Computed values

r2SCAN+rVV10 predicts that MgInAlSe$_4$ in I$\bar{4}$ has an energy of formation of -1.03 eV/atom.

r2SCAN+rVV10 gives LaNdTe$_3$ in Pnma an energy of formation of -1.81 eV/atom.